clean amorphous Al₂O₃ surface, surface Al atom (bonded to 3 O, and to Cl of the adsorbate; 0.2 Å below the adsorbate-free surface's top heavy atom) beside reacted SiCl4 (split into Cl2Si (on O) and 2 × Cl (on Al)), coverage = 0.90/nm2 | PBEsol ΔSCF on r2SCAN+rVV10 geometries (remark: its lab check passed, but had no case like this; one small patch, and a learned potential made the glass; its calibration, in a metal, may not carry over; other products may be lower) | Al 2p3/2 core ionization energy (relative to the vacuum level of the surface with no adsorbate, calibrated using one experimental peak) 80.39 eV